Calculated properties

Crystal  Space group  System  Functional  Remark  Result
lanthanum yttrium indium oxide LaY<sub>3</sub>In<sub>4</sub>O<sub>12</sub>  Pm  -  hybrid DFT (HSE06)  -  direction-averaged hole mass m<sub>h</sub> (harmonic mean) 1.049 m0; excess enthalpy over a mechanical mixture of Pnma LaInO<sub>3</sub> and Pnma YInO<sub>3</sub> 6.192 meV atom⁻¹
1T-titanium(IV) selenide  -  -  DFT (PBEsol)  -  DOS within ~0.2 eV of E<sub>F</sub> 0.322 states/eV per atom; average v<sub>F</sub> 3.672 10⁵ m/s
copper bismuth zirconium sulfide CuBiZrS<sub>4</sub>  Imma  -  hybrid DFT (HSE06)  -  calculated band gap 0.99 eV
intermetallic NbWIrCu  Pmm2  -  hybrid DFT (HSE06)  -  calculated band gap 0.00 eV
InAlPAs  P-4m2  -  hybrid DFT (HSE06)  -  calculated direct band gap 1.947 eV
HgPb<sub>3</sub>Se<sub>3</sub>Te  R3m  -  DFT (r2SCAN)  -  calculated direct band gap 1.229 eV
cesium potassium bismuth fluoride CsK<sub>2</sub>BiF<sub>6</sub>  R3  at 1.5 GPa  DFT (r2SCAN)  -  static dielectric constant 6.1
NbAuAl2  P4/mmm  -  DFT (r2SCAN)  -  V/N 16.1 Å^3/atom
Na<sub>2</sub>SCl<sub>4</sub>IBr  I4  -  DFT (PBEsol)  doubtful: the cell is unstable against strain in DFT  C11 21.57 GPa; C12 10.03 GPa; C13 1.19 GPa; C33 36.59 GPa; C44 -15.95 GPa
AlSiTe  R-3m  -  r²SCAN+rVV10  doubtful  phonon thermal conductivity along the c-axis at room temperature 2.083 W m-1 K-1
ordered Sc<sub>0.75</sub>In<sub>0.25</sub>N  Pm-3m  at 7.5 GPa  HSE12s  -  calculated band gap 1.46 eV
Cd2Zn3Te5  I-4m2  +2.4% shear strain between [100] and [001]  bond-order (force field)  -  E(ε) − E(0) 1.514 meV atom⁻¹; shear stress 0.662 GPa